Simulation summary

According to DFT-r2SCAN, Sr6AgAu2N (P21/c) has a minimum strontium–nitrogen bond distance d$_{min}$ of 2.58 Å, a minimum strontium–silver bond distance d$_{min}$ of 3.15 Å and a minimum strontium–gold bond distance d$_{min}$ of 3.17 Å.

At the DFT-r2SCAN level, Li$_3$MnO$_6$Pt (C2) shows a minimum manganese–oxygen bond distance d$_{min}$ of 1.88 Å, a minimum platinum–oxygen bond distance d$_{min}$ of 1.97 Å and a minimum lithium–oxygen bond distance d$_{min}$ of 2.00 Å.

At the DFT-r2SCAN level, CaF$_6$Ge$_2$ (C2/c) shows a minimum germanium–fluorine bond distance d$_{min}$ of 1.85 Å and a minimum calcium–fluorine bond distance d$_{min}$ of 2.25 Å.

At the DFT-r2SCAN level, YAu6Sn (C2/m) shows a first-neighbor distance r(Au–Au) of 2.89 Å, a minimum gold–tin bond distance d$_{min}$ of 2.90 Å and a minimum yttrium–gold bond distance d$_{min}$ of 2.99 Å.

According to r2SCAN+rVV10, C$_{15}$H$_{15}$IN$_2$O$_4$ (Cc) has a minimum hydrogen–oxygen bond distance d$_{min}$ of 0.98 Å, a minimum hydrogen–nitrogen bond distance d$_{min}$ of 1.03 Å, a minimum carbon–hydrogen bond distance d$_{min}$ of 1.08 Å, a minimum carbon–oxygen bond distance d$_{min}$ of 1.25 Å, a minimum carbon–nitrogen bond distance d$_{min}$ of 1.29 Å and a first-neighbor distance r(C–C) of 1.38 Å.

At the r2SCAN+rVV10 level, Cl$_6$Cs$_4$Sn (R-3c) shows a minimum tin–chlorine bond distance d$_{min}$ of 2.85 Å and a minimum cesium–chlorine bond distance d$_{min}$ of 3.40 Å.

According to DFT-r2SCAN, Ni$_{14}$PSi (P4/mmm) has a first-neighbor distance r(Ni–Ni) of 2.43 Å, a minimum nickel–phosphorus bond distance d$_{min}$ of 2.43 Å and a minimum nickel–silicon bond distance d$_{min}$ of 2.44 Å.

According to DFT-r2SCAN, CGe$_2$V$_2$Y$_2$ (I4/mmm) has a minimum vanadium–carbon bond distance d$_{min}$ of 2.04 Å, a minimum yttrium–carbon bond distance d$_{min}$ of 2.44 Å and a minimum vanadium–germanium bond distance d$_{min}$ of 2.73 Å.

At the DFT-r2SCAN level, Hf5Ge3N (P63/mcm) shows a minimum hafnium–nitrogen bond distance d$_{min}$ of 2.31 Å and a minimum hafnium–germanium bond distance d$_{min}$ of 2.77 Å.

According to r2SCAN+rVV10, C$_{16}$H$_{12}$BrN$_3$S (P-1) has a minimum carbon–hydrogen bond distance d$_{min}$ of 1.08 Å, a first-neighbor distance r(C–C) of 1.22 Å, a minimum carbon–nitrogen bond distance d$_{min}$ of 1.34 Å, a minimum nitrogen–sulfur bond distance d$_{min}$ of 1.61 Å and a minimum carbon–bromine bond distance d$_{min}$ of 1.89 Å.

According to r2SCAN+rVV10, Ba$_3$CeS$_7$ (Imm2) has a first-neighbor distance r(S–S) of 2.08 Å, a minimum cerium–sulfur bond distance d$_{min}$ of 2.77 Å and a minimum barium–sulfur bond distance d$_{min}$ of 3.14 Å.

At the DFT-r2SCAN level, Co$_3$Ti$_4$V (Pmmm) shows a minimum titanium–cobalt bond distance d$_{min}$ of 2.57 Å and a minimum titanium–vanadium bond distance d$_{min}$ of 2.62 Å.

According to r2SCAN+rVV10, BaPt2BiSb (P21/m) has a minimum platinum–antimony bond distance d$_{min}$ of 2.68 Å, a minimum platinum–bismuth bond distance d$_{min}$ of 2.77 Å and a minimum barium–platinum bond distance d$_{min}$ of 3.25 Å.

According to DFT-r2SCAN, CuPt$_2$Si$_2$Y (P-3m1) has a minimum platinum–silicon bond distance d$_{min}$ of 2.40 Å, a minimum copper–silicon bond distance d$_{min}$ of 2.72 Å and a minimum yttrium–platinum bond distance d$_{min}$ of 3.14 Å.

At the r2SCAN+rVV10 level, C$_6$H$_8$O$_4$Zn (P2/c) shows a minimum hydrogen–carbon bond distance d$_{min}$ of 1.09 Å, a minimum carbon–oxygen bond distance d$_{min}$ of 1.26 Å and a minimum zinc–oxygen bond distance d$_{min}$ of 1.95 Å.

According to r2SCAN+U, SrCa7Mn7TiO23 (P1) has a minimum titanium–oxygen bond distance d$_{min}$ of 1.74 Å, a minimum manganese–oxygen bond distance d$_{min}$ of 1.90 Å, a minimum calcium–oxygen bond distance d$_{min}$ of 2.30 Å and a minimum strontium–oxygen bond distance d$_{min}$ of 2.42 Å.